Computed values

GGA-PBEsol predicts that Cd<sub>2</sub>Hg<sub>2</sub>Se<sub>3</sub>S (space group C2) has a bulk modulus of 54 GPa.
OFR2 predicts that MoTa<sub>2</sub>W<sub>3</sub> (space group P4/mmm) has a density of states within about 0.2 eV of the Fermi energy of 0.432 states/eV per atom.
optPBE-vdW gives BaCaIr<sub>2</sub>Ge<sub>6</sub> (space group Amm2) an average volume per atom of 21 Å^3/atom.
GGA-PBEsol predicts that lithium gallium telluride (space group P-4m2) has a formation energy per atom of -0.5 eV/atom.
r2SCAN meta-GGA predicts that HfTi<sub>2</sub>Ag<sub>3</sub> (space group P4/mmm) has an average volume per atom of 18 Å^3/atom.
PET-OMat-S (machine-learned potential) predicts that Na<sub>2</sub>Ag<sub>2</sub>Br<sub>3</sub>I (space group C2) has an average volume per atom of 35 Å^3/atom.
DFT-LDA predicts that InGa<sub>3</sub>P<sub>2</sub>Bi<sub>2</sub> (space group P-4m2) has a density of states within about 0.2 eV of the Fermi energy of 0.137 states/eV per atom.
r2SCAN meta-GGA gives MgIrZn2 (space group I-4m2) an in-plane ρ<sub>0</sub> × λ (⊥ c) of 12.28 10⁻¹⁶ Ω m² and a c-axis resistivity scaling figure of merit (ρ<sub>0λ</sub>) of 11.12 10⁻¹⁶ Ω m².
r2SCAN meta-GGA gives TiAl3-type TaNi<sub>3</sub> a resistivity ρ at 300 K of 10 micro-ohm cm.
rVV10 gives SnCl<sub>3</sub>Br (space group Pmn2<sub>1</sub>) (at 1.5 GPa) a calculated E<sub>gap</sub> of 2.0 eV.
CHGNet 0.3.0 (machine-learned potential) predicts that KSmSe2 (space group R-3m) has an average volume per atom of 31 Å^3/atom.
rev-vdW-DF2 gives CsAgC<sub>2</sub> (space group P4/mmm) a formation energy per atom of 0.3 eV/atom.